HSE06-D3(BJ)//r²SCAN+rVV10 with a CCSD(T) cluster correction run on Si(001)-(2×1):H surface, apart from the reacting sites, reaction SiH3CH3(g) → SiH2CH3* + H* (dissociative adsorption) at the two atoms of one dimer (bare Si and bare Si), 2.36 nm² simulation cell (remark: r2SCAN+rVV10 missed its lab check on barriers) finished: E_a from the adsorbed state = 0.32 eV, apparent barrier referenced to separated reactants = -0.09 eV, reverse barrier = 2.32 eV
rev-vdW-DF2//r²SCAN+rVV10 run on amorphous SiO2 slab with an areal density of 4.1 OH per nm², etch step (*O)2SiF2 + HF(g) + H2O(g) → (*O)SiF3 + *OH + H2O(g) (HF breaking the Si-O back bond, with H2O as the proton's relay), four-coordinate silicon site, initial bond distances 1.58 and 1.58 Å to fluorine, 1.59 and 1.61 Å to oxygen, 1.45 nm² cell (remark: r2SCAN+rVV10 missed its lab check on barriers; one patch of a glass that a learned potential made; one site of one small amorphous model; the reference surface relaxed to a lower form; the surface is metastable, as it has a lower form) finished: E_a from the adsorbed state = 0.74 eV, energy of the TS referenced to the separated reactants = -0.48 eV, reverse reaction barrier with an intermediate as the initial state = 0.70 eV